r2SCAN+rVV10 predicts that ThSbTe (P4/nmm) has a formation energy of -1.23 eV/atom. DFT-r2SCAN predicts that Ca3Cu2Si2 (C2/m) has a density of 3.21 g/cm³, an energy above competing phases of 13 meV/atom, a cohesive energy of 3.76 eV/atom and a states at Fermi level of 0.32 per eV per atom. DFT-r2SCAN gives the (101) Ni2CaSi2 surface (I4/mmm, tetragonal) (nonmagnetic calculation) a work function of 2.72 eV. DFT-r2SCAN predicts that Co2VSi (Fm-3m) has a volume of 11.2 Å³/atom.